crystal; system; method; remark; solute energy on the TaN fracture surface minus that on a substitutional site in bulk IrAl [eV]
substitutional Cu on Ir sites at the IrAl(110)/TaN(0001) interface (WC-type TaN, Ta-terminated); solute coverage 1 atom per 1.14 nm², 9:16 coincidence cell, 5.9° rotation, TaN strained -0.4% and -4.2%; r2SCAN meta-GGA; "not checked against measurements; an idealized interface, with no sites tried inside the TaN; the host has moments that may be an artifact; the conductor would break within itself first"; 0.35